First-principles data

[ωB97M-V//ωB97X-D3(BJ)] gaseous HfCl4(NCMe), name: (acetonitrile)tetrachlorohafnium: √⟨r²⟩ for the orbital holding the added electron in the rearranged anion = 1.9 angstrom